Computed values

Task: estimate the HSE06 on r²SCAN geometries result for an In atom (bonded to 6 O at 2.10 to 2.33 Å) in amorphous In-Ga oxide (In:Ga = 3:1) (defect-free, quenched sample 7) (remark: such values missed their lab check, which had only other elements; a learned potential made the glass).
Answer: quadrupole coupling constant C_Q of ¹¹⁵In 246 MHz

Q: What does HSE06 on r²SCAN geometries give for an In atom (with a share of the trapped electrons; neighbours O at 2.23, 2.25, 2.32 and 2.40 Å; nearest metal Zn at 2.98 Å; 1.75 Å from the defect) at an O vacancy holding one H (charge -1; as H on metal; the missing O was bonded to 2 In and 2 Zn; nearest metals Zn at 1.5 Å, In at 1.7 Å, Zn at 2.1 Å, In at 2.5 Å and In at 3.5 Å) in amorphous In-Ga-Zn oxide (In:Ga:Zn = 2:1:3) (remark: such values missed their lab check, which had only other elements; a learned potential made the glass; it may ionize in a larger cell; metals trap two of the electrons, and in HSE06 such forms are almost never as stable as charge +1)?
A: The quadrupole coupling constant C_Q of ¹¹⁵In is -200 MHz and the asymmetry parameter of the nuclear quadrupole interaction is 0.23.

Task: estimate the r2SCAN result for an In atom (bonded to 5 O at 2.04 to 2.18 Å) in amorphous In-Zn oxide (In:Zn = 2:1) (defect-free, quenched sample 5) (remark: such values missed their lab check, which had only other elements; a learned potential made the glass; the sign means little, as η is near 1).
Answer: quadrupole coupling constant C_Q of ¹¹⁵In 185 MHz and asymmetry parameter of the nuclear quadrupole interaction 0.92

Q: What does HSE06 on r²SCAN geometries give for an In atom (bonded to 6 O at 2.10 to 2.32 Å) in amorphous In-Ga-Zn oxide (In:Ga:Zn = 10:1:1) (defect-free, quenched sample 6) (remark: such values missed their lab check, which had only other elements; a learned potential made the glass)?
A: The quadrupole coupling constant C_Q of ¹¹⁵In is 223 MHz.

Task: estimate the LAK on r²SCAN geometries result for an In atom (bonded to 5 O; 2.68 Å from the defect) at an O vacancy holding two H (charge 0; as one H on metal and a hydroxyl; the missing O was bonded to 3 In; nearest metals In at 2.0 Å, In at 2.2 Å, In at 2.3 Å, Zn at 3.0 Å and In at 3.2 Å) in amorphous form of InGaZnO₄ (remark: such values missed their lab check, which had only other elements; a learned potential made the glass; includes a lasting rearrangement of the glass).
Answer: quadrupole coupling constant C_Q of ¹¹⁵In 404 MHz

Q: What does r2SCAN give for an In atom (with a share of the trapped electrons; neighbours O at 2.14, 2.19, 2.23 and 2.35 Å; nearest metal Zn at 2.53 Å; 2.51 Å from the defect) at interstitial H (charge -1; as a hydroxyl; nearest metals Zn at 2.3 Å, Zn at 2.4 Å, Zn at 2.5 Å, In at 2.5 Å and Zn at 2.8 Å) in amorphous indium gallium zinc oxide with an atomic ratio of In:Ga:Zn = 5:1:6 (remark: such values missed their lab check, which had only other elements; a learned potential made the glass; it may ionize in a larger cell; metals trap two of the electrons, and in HSE06 such forms are almost never as stable as charge +1)?
A: The quadrupole coupling constant C_Q of ¹¹⁵In is -370 MHz and the asymmetry parameter of the nuclear quadrupole interaction is 0.72.

Task: estimate the HSE06 on r²SCAN geometries result for an In atom (bonded to 6 O at 2.12 to 2.23 Å) in a-InZnO (In:Zn = 5:1) (defect-free, quenched sample 7) (remark: such values missed their lab check, which had only other elements; a learned potential made the glass).
Answer: quadrupole coupling constant C_Q of ¹¹⁵In 166 MHz

Task: estimate the r2SCAN result for an In atom (bonded to 6 O; to 5 O without the defect; 3.92 Å from the defect) at an O vacancy holding one H (charge -1; as H on metal; the missing O was bonded to 4 In; nearest metals In at 1.9 Å, In at 1.9 Å, In at 2.2 Å, In at 2.7 Å and In at 3.9 Å) in amorphous indium gallium zinc oxide with an atomic ratio of In:Ga:Zn = 4:1:1 (remark: such values missed their lab check, which had only other elements; a learned potential made the glass; it may ionize in a larger cell; metals trap two of the electrons, and in HSE06 such forms are almost never as stable as charge +1).
Answer: quadrupole coupling constant C_Q of ¹¹⁵In -198 MHz and asymmetry parameter of the nuclear quadrupole interaction 0.47

Q: What does HSE06 on r²SCAN geometries give for an In atom (bonded to 6 O; 3.49 Å from the defect) at an O vacancy holding one H (charge +1; as H on metal; the missing O was bonded to 1 In, 2 Ga and 1 Zn; nearest metals Ga at 1.9 Å, In at 2.4 Å, Zn at 2.5 Å, Ga at 2.6 Å and Ga at 3.5 Å) in amorphous indium gallium zinc oxide with an atomic ratio of In:Ga:Zn = 3:2:1 (remark: such values missed their lab check, which had only other elements; a learned potential made the glass; the sign means little, as η is near 1)?
A: The quadrupole coupling constant C_Q of ¹¹⁵In is -186 MHz.

Q: What does LAK on r²SCAN geometries give for an In atom (bonded to 5 O; 3.85 Å from the defect) at an O vacancy holding one H (charge -1; as H on metal; the missing O was bonded to 2 In, 1 Ga and 1 Zn; nearest metals Zn at 2.0 Å, Ga at 2.1 Å, In at 2.3 Å, In at 2.5 Å and In at 3.2 Å) in amorphous indium gallium zinc oxide with an atomic ratio of In:Ga:Zn = 3:1:1 (remark: such values missed their lab check, which had only other elements; a learned potential made the glass; it may ionize in a larger cell; metals trap two of the electrons, and in HSE06 such forms are almost never as stable as charge +1)?
A: The quadrupole coupling constant C_Q of ¹¹⁵In is -307 MHz.

Q: What does r2SCAN give for an In atom (bonded to 5 O; 3.02 Å from the defect) at an O vacancy holding one H (charge +1; as H on metal; the missing O was bonded to 1 In and 2 Ga; nearest metals Ga at 1.6 Å, In at 2.5 Å, Ga at 2.8 Å, Ga at 2.8 Å and In at 3.2 Å) in amorphous In-Ga-Zn oxide (In:Ga:Zn = 2:3:1) (remark: such values missed their lab check, which had only other elements; a learned potential made the glass; includes a lasting rearrangement of the glass)?
A: The quadrupole coupling constant C_Q of ¹¹⁵In is 172 MHz and the asymmetry parameter of the nuclear quadrupole interaction is 0.72.

Task: estimate the LAK on r²SCAN geometries result for an In atom (bonded to 6 O; 3.46 Å from the defect) at interstitial H (charge -1; as H on metal; nearest metals In at 1.9 Å, In at 2.0 Å, In at 2.6 Å, In at 3.2 Å and In at 3.5 Å) in a-InZnO (In:Zn = 1:1) (remark: such values missed their lab check, which had only other elements; a learned potential made the glass; usually not the lowest form at this charge).
Answer: quadrupole coupling constant C_Q of ¹¹⁵In 155 MHz

Task: estimate the LAK on r²SCAN geometries result for an In atom (bonded to 5 O; 3.04 Å from the defect) at interstitial H (charge -1; as a hydroxyl; nearest metals Zn at 2.4 Å, Zn at 2.4 Å, Zn at 2.7 Å, Zn at 2.7 Å and Zn at 3.0 Å) in a-InZnO (In:Zn = 1:5) (remark: such values missed their lab check, which had only other elements; a learned potential made the glass; it may ionize in a larger cell; metals trap two of the electrons, and in HSE06 such forms are almost never as stable as charge +1; includes a lasting rearrangement of the glass).
Answer: quadrupole coupling constant C_Q of ¹¹⁵In -173 MHz

Q: What does r2SCAN give for an In atom (bonded to 5 O; 3.70 Å from the defect) at interstitial H (charge +1; as a hydroxyl; nearest metals In at 2.4 Å, In at 2.7 Å, In at 2.8 Å, In at 2.9 Å and In at 3.7 Å) in amorphous form of In₂O₃ (remark: such values missed their lab check, which had only other elements; a learned potential made the glass)?
A: The quadrupole coupling constant C_Q of ¹¹⁵In is -123 MHz and the asymmetry parameter of the nuclear quadrupole interaction is 0.88.

Task: estimate the HSE06 on r²SCAN geometries result for an In atom (bonded to 5 O at 2.05 to 2.37 Å) (the lower in coupling of 2 such) in a-InGaO (In:Ga = 1:1) (defect-free, quenched sample 8) (remark: such values missed their lab check, which had only other elements; a learned potential made the glass).
Answer: quadrupole coupling constant C_Q of ¹¹⁵In -272 MHz

Q: What does HSE06 on r²SCAN geometries give for an In atom (bonded to 6 O; 2.88 Å from the defect) at interstitial H (charge +1; as a hydroxyl; nearest metals Zn at 2.3 Å, Zn at 2.4 Å, In at 2.6 Å, In at 2.8 Å and In at 2.9 Å) in a-InZnO (In:Zn = 1:3) (remark: such values missed their lab check, which had only other elements; a learned potential made the glass)?
A: The quadrupole coupling constant C_Q of ¹¹⁵In is 261 MHz.

Task: estimate the LAK on r²SCAN geometries result for an In atom (bonded to 6 O; to 5 O without the defect; 3.80 Å from the defect) at interstitial H (charge -1; as a hydroxyl; nearest metals Zn at 2.3 Å, Zn at 2.4 Å, Zn at 2.6 Å, Ga at 2.8 Å and Ga at 3.5 Å) in amorphous In-Ga-Zn oxide (In:Ga:Zn = 1:2:1) (remark: such values missed their lab check, which had only other elements; a learned potential made the glass; metals trap two of the electrons, and in HSE06 such forms are almost never as stable as charge +1; includes a lasting rearrangement of the glass; the sign means little, as η is near 1).
Answer: quadrupole coupling constant C_Q of ¹¹⁵In 190 MHz

Q: What does r2SCAN give for an In atom (bonded to 6 O; to 5 O without the defect; 3.51 Å from the defect) at interstitial H (charge -1; as H on metal; nearest metals Ga at 1.7 Å, In at 2.1 Å, Ga at 2.5 Å, Ga at 3.1 Å and Ga at 3.4 Å) in a-InGaO (In:Ga = 1:2) (remark: such values missed their lab check, which had only other elements; a learned potential made the glass; usually not the lowest form at this charge)?
A: The quadrupole coupling constant C_Q of ¹¹⁵In is -147 MHz and the asymmetry parameter of the nuclear quadrupole interaction is 0.61.

Q: What does LAK on r²SCAN geometries give for an In atom (bonded to 5 O; to 6 O without the defect; 3.97 Å from the defect) at an O vacancy holding one H (charge -1; as H on metal; the missing O was bonded to 2 In and 2 Ga; nearest metals In at 1.6 Å, In at 2.0 Å, Ga at 2.2 Å, Ga at 3.0 Å and Ga at 3.3 Å) in a-InGaO (In:Ga = 2:1) (remark: such values missed their lab check, which had only other elements; a learned potential made the glass; it may ionize in a larger cell; metals trap two of the electrons, and in HSE06 such forms are almost never as stable as charge +1; includes a lasting rearrangement of the glass)?
A: The quadrupole coupling constant C_Q of ¹¹⁵In is 228 MHz.

Q: What does r2SCAN give for an In atom (bonded to 6 O; 3.63 Å from the defect) at an O vacancy (charge 0; the missing O was bonded to 3 In and 1 Ga; nearest metals Ga at 1.6 Å, In at 1.8 Å, In at 2.6 Å, In at 2.7 Å and Ga at 3.2 Å) in amorphous indium gallium zinc oxide with an atomic ratio of In:Ga:Zn = 1:4:1 (remark: such values missed their lab check, which had only other elements; a learned potential made the glass)?
A: The quadrupole coupling constant C_Q of ¹¹⁵In is -183 MHz and the asymmetry parameter of the nuclear quadrupole interaction is 0.47.

Task: estimate the r2SCAN result for an In atom (bonded to 6 O; 3.64 Å from the defect) at an O vacancy (charge +2; the missing O was bonded to 2 In and 2 Zn; nearest metals Zn at 1.9 Å, In at 1.9 Å, Zn at 2.0 Å, In at 2.5 Å and Zn at 3.0 Å) in a-InZnO (In:Zn = 1:2) (remark: such values missed their lab check, which had only other elements; a learned potential made the glass).
Answer: quadrupole coupling constant C_Q of ¹¹⁵In 170 MHz and asymmetry parameter of the nuclear quadrupole interaction 0.60